Simulation summary

Sn2Si (space group Imma), +0.5% uniaxial strain along [010] by PBE => density of states within about 0.2 eV of the Fermi energy 0.109 states/eV per atom, strain energy per atom 0.135 meV/atom, stress along the uniaxial loading direction (positive for tension) 0.329 GPa